Task: estimate the PBEsol ΔSCF on r²SCAN+rVV10 geometries result for a C atom (in C6H18HfN3; bonded to 3 H and N; one of 6 alike) of reacted Hf(NMe2)4 (split into C6H18HfN3 (on O and Ti) and C2H6N (on Ti)) on bare r-TiO₂(110) (rutile phase) (coverage 0.87 per nm²) (remark: not checked against measurements; other products may be lower).
Answer: core-level C 1s binding-energy shift (relative to C bonded to 3 H and N in gaseous Hf(NMe2)4, a mean over 8 such atoms) 0.06 eV

Task: estimate the r²SCAN ΔSCF on r²SCAN+rVV10 geometries result for a C atom (bonded to H and 2 N, and to Ru of the surface; one of 2 alike) of intact adsorbed 1,2,4-triazole on clean (0001) surface of ruthenium (coverage 0.99 per nm²) (remark: not checked against measurements).
Answer: core-level C 1s binding-energy shift (relative to C bonded to H and 2 N in gaseous triazole, a mean over 2 such atoms, after adding the adsorbate-free surface's work function) -1.62 eV, initial-state part of the C 1s shift (relative to C bonded to H and 2 N in gaseous triazole, a mean over 2 such atoms, after adding the adsorbate-free surface's work function) 1.98 eV and final-state (screening) part of the C 1s shift (relative to C bonded to H and 2 N in gaseous triazole, a mean over 2 such atoms, after adding the adsorbate-free surface's work function) -3.60 eV

Q: What does PBEsol ΔSCF on r²SCAN+rVV10 geometries give for a C atom (bonded to H and 2 C, and to W of the surface; C-C 1.49 to 1.50 Å, C-surface W 2.36 Å) of intact adsorbed RuCp2 on clean (110) surface of tungsten (coverage 0.88 per nm²) (remark: not checked against measurements; partly dissociated, with a bond stretched by over 18%)?
A: The core-level C 1s binding-energy shift (relative to C bonded to H, 2 C and Ru in gaseous RuCp2, after adding the adsorbate-free surface's work function) is -0.87 eV.

Task: estimate the PBEsol ΔSCF on r²SCAN+rVV10 geometries result for a C atom (in C5HF6O2; bonded to 3 F and C; one of 2 alike) of reacted hexafluoroacetylacetone (enol) (split into C5HF6O2 (on Zr) and H (on O)) on hydroxylated monoclinic ZrO2(-111), with 4.5 bridging OH per nm² (coverage 0.75 per nm²) (remark: not checked against measurements; other products may be lower).
Answer: core-level C 1s binding-energy shift (relative to C bonded to 3 F and C in gaseous Hhfac, a mean over 2 such atoms) -1.52 eV

Q: What does PBEsol ΔSCF on r²SCAN+rVV10 geometries give for a C atom (bonded to H and 2 C, and to N of the surface) of intact adsorbed Ru(EtCp)2 on bare β-Si3N4(0001) (coverage 0.67 per nm²) (remark: not checked against measurements; the surface is metastable, as it has a lower form; partly dissociated, with a bond stretched by over 18%)?
A: The core-level C 1s binding-energy shift (relative to C bonded to H, 2 C and Ru in gaseous Ru(EtCp)2, 1.43, 1.43 and 2.18 Å from its heavy neighbours) is 1.32 eV.

Q: What does HSE06 ΔSCF on r²SCAN+rVV10 geometries give for a C atom (bonded to O and Co, and to O of the surface) of intact adsorbed dicobalt hexacarbonyl tert-butylacetylene on pristine (1̄11) facet of m-HfO₂ (coverage 0.76 per nm²) (remark: not checked against measurements; at best metastable, as a reacted form is lower; less sure, as electrons probably drifted into a level that the hole pulls down)?
A: The core-level C 1s binding-energy shift (relative to C bonded to O and Co in gaseous CCTBA, a mean over 6 such atoms) is -1.01 eV.

Q: What does PBEsol ΔSCF on r²SCAN+rVV10 geometries give for a C atom (in C2H3O2; bonded to 2 O and C) of the adsorbed product of the step OH* + AcOH → OAc* + H2O on hydroxylated rutile SnO₂(110) slab, 4.7 terminal OH and 4.7 μ-OH per nm² (coverage 0.78 per nm²) (remark: not checked against measurements; the product may have lower forms)?
A: The core-level C 1s binding-energy shift (relative to C bonded to 2 O and C in gaseous AcOH) is -1.45 eV.

Q: What does RPBE ΔSCF on r²SCAN+rVV10 geometries give for a C atom (in C6H14N; bonded to H, N and 2 C; one of 2 alike) of the adsorbed product of the step SiH3(NiPr2) → SiH3* + NiPr2* on clean (111) surface of copper (coverage 1.14 per nm²) (remark: not checked against measurements; the product may have lower forms)?
A: The core-level C 1s binding-energy shift (relative to C bonded to H, N and 2 C in gaseous SiH3(NiPr2), after adding the adsorbate-free surface's work function) is -1.60 eV.

Task: estimate the HSE06 ΔSCF on r²SCAN+rVV10 geometries result for a C atom (bonded to 2 H, O and C; one of 4 alike) of intact adsorbed Si(OEt)4 on pristine p(2×2)-reconstructed Ge(100) with buckled dimers (coverage 0.78 per nm²) (remark: not checked against measurements).
Answer: core-level C 1s binding-energy shift (relative to C bonded to 2 H, O and C in gaseous Si(OEt)4) -0.25 eV

Task: estimate the HSE06 ΔSCF on r²SCAN+rVV10 geometries result for a C atom (bonded to H and 2 C; one of 5 alike) of intact adsorbed aniline on amorphous Al₂O₃ surface at a coverage of 7.2 F atoms per nm² (coverage 0.90 per nm²) (remark: not checked against measurements; one small patch, and a learned potential made the glass; the surface is metastable, as it has a lower form; a bond of the surface opens).
Answer: core-level C 1s binding-energy shift (relative to C bonded to H and 2 C in gaseous aniline, a mean over 5 such atoms) 0.99 eV

Task: estimate the r²SCAN ΔSCF on r²SCAN+rVV10 geometries result for a C atom (bonded to 3 H and N; one of 4 alike) of intact adsorbed Hf(NEtMe)4 on Si-terminated bare CoSi₂(111) surface (outermost trilayer Si-Co-Si) (coverage 0.91 per nm²) (remark: not checked against measurements).
Answer: core-level C 1s binding-energy shift (relative to C bonded to 3 H and N in gaseous Hf(NEtMe)4, a mean over 4 such atoms, after adding the adsorbate-free surface's work function) -0.11 eV, initial-state part of the C 1s shift (relative to C bonded to 3 H and N in gaseous Hf(NEtMe)4, a mean over 4 such atoms, after adding the adsorbate-free surface's work function) 1.92 eV and final-state (screening) part of the C 1s shift (relative to C bonded to 3 H and N in gaseous Hf(NEtMe)4, a mean over 4 such atoms, after adding the adsorbate-free surface's work function) -2.03 eV

Task: estimate the r²SCAN ΔSCF on r²SCAN+rVV10 geometries result for a C atom (in C6H5CoO; bonded to H, 2 C and Co; one of 4 alike) of the adsorbed product of the step CoCp(CO)2 → Co(C5H5)(CO)* + CO* on clean (0001) surface of titanium (coverage 0.84 per nm²) (remark: not checked against measurements; the product may have lower forms).
Answer: core-level C 1s binding-energy shift (relative to C bonded to H, 2 C and Co in gaseous CoCp(CO)2, after adding the adsorbate-free surface's work function) -1.82 eV, initial-state part of the C 1s shift (relative to C bonded to H, 2 C and Co in gaseous CoCp(CO)2, after adding the adsorbate-free surface's work function) 0.45 eV and final-state (screening) part of the C 1s shift (relative to C bonded to H, 2 C and Co in gaseous CoCp(CO)2, after adding the adsorbate-free surface's work function) -2.27 eV